First-principles data

At the r²SCAN level, a (111)-oriented surface of AgAsF₆ in #225 shows an ionization potential of 7.93 eV. According to r²SCAN, a (110)-oriented surface of Gd₂Ti₂O₇ pyrochlore has an ionization potential of 5.92 eV. According to r²SCAN, a (310)-oriented surface of Sb₂(SeO₃)₂(SeO₄) in #15 has an ionization potential of 6.90 eV. According to r²SCAN, a (11-20)-oriented surface of ordered Hg₀.₅Zn₀.₅S in #160 has an ionization potential of 5.89 eV. At the r²SCAN level, the (10-12) surface of Ca2MgO3 in P-3m1 shows an ionization potential of 4.43 eV. According to r²SCAN, a (001)-oriented surface of ordered Ta₀.₅Nb₀.₅O₂ in #4 has an ionization potential of 4.94 eV. According to r²SCAN, a (100)-oriented surface of CoAl₂O₄ in #227 has an ionization potential of 4.58 eV. At the r²SCAN level, a (0001)-oriented surface of In₂S₃ in #167 shows an ionization potential of 6.86 eV. According to r²SCAN, a (201)-oriented surface of HgNb₂O₆ in #12 has an ionization potential of 7.86 eV. According to r²SCAN, the (0001) surface of Zr2N2S in P63/mmc has an ionization potential of 6.75 eV. At the r2SCAN+rVV10 level, the (0001) surface of Sb2TeBr in R-3m shows an ionization potential of 4.20 eV. At the r²SCAN level, a (100)-oriented surface of Ca₂Zr₃O₈ in #12 shows an ionization potential of 4.63 eV. According to r2SCAN+rVV10, a (10-1)-oriented surface of LaBi₃S₆ in #11 has an ionization potential of 4.72 eV. At the r²SCAN level, the (111) surface of ZnRh2O4 in Fd-3m shows an ionization potential of 4.19 eV. According to r²SCAN, a (001)-oriented surface of AgAsO₂ in #5 has an ionization potential of 5.24 eV. At the r2SCAN+rVV10 level, the (102) surface of MgCdZn2Te4 in I-42m shows an ionization potential of 5.61 eV. According to r²SCAN, a (010)-oriented surface of BaAg₂SiS₄ in #23 has an ionization potential of 5.28 eV. According to r2SCAN+rVV10, a (001)-oriented surface of Sn₅Se₆ in #12 has an ionization potential of 4.81 eV. According to r²SCAN, a (0001)-oriented surface of Cs₃Au₃As₂ in #166 has an ionization potential of 2.15 eV. At the r2SCAN+rVV10 level, a (001)-oriented surface of Sr₃Ga₂O₆ in #139 shows an ionization potential of 4.32 eV. At the r²SCAN level, a (001)-oriented surface of Sr₃SiS₄ in #47 shows an ionization potential of 5.55 eV. According to r²SCAN, a (20-1)-oriented surface of RbRh₅S₈ in #12 has an ionization potential of 4.16 eV. According to r²SCAN, a (001)-oriented surface of CuAl₃As₂Se₂ in #115 has an ionization potential of 6.00 eV.